Calculated properties

- β-Si3N4(0001) with 6.0 NH2 and 6.0 NH per nm², band of the rock of CH3 bonded to C (mixed with the C-C stretch of CH2 bonded to C and Si; skeletal bend at Si bonded to C, two Cl and N; the higher in wavenumber of 2 such; one mode per cell) at the reacting site after the step N-H* + Si(nPr)Cl3 → N-Si(nPr)Cl2* + HCl, 1.5 nm² cell: r2SCAN+rVV10 (remark: the product may have lower forms) weight of the assigned motion in the band 35 %